Simulation summary

compound & symmetry & system & method & remark & CBM effective mass [m_e] \\
\hline
monoclinic ZnSiO$_3$ & C2/m, no. 12 & - & AM05 & - & 0.31 \\
trigonal SnTi$_2$Sr$_2$BaO$_9$ & P3m1, no. 156 & - & r2SCAN meta-GGA & - & 1.31 \\
monoclinic Sn$_3$S$_5$Se & Cm, no. 8 & two-dimensional crystal, 2L & PBE+D3(BJ) & doubtful & 0.37 \\
orthorhombic Sn$_3$PbO$_4$ & Amm2, no. 38 & two-dimensional crystal, 2L & PBE+D3(BJ) & - & 0.40 \\